r2SCAN predicts that 119Sn Mössbauer spectroscopy of tetragonal Ba₂Cu₃GaSn₄ in P4̄m2, No. 115 has an average isomer shift relative to CaSnO₃ or SnO₂ of 2.01 mm/s. r²SCAN+rVV10 predicts that 119Sn Mössbauer spectroscopy of monoclinic CaPbSn₂S₄ in P2/m, No. 10 has an average isomer shift relative to CaSnO₃ or SnO₂ of 3.99 mm/s.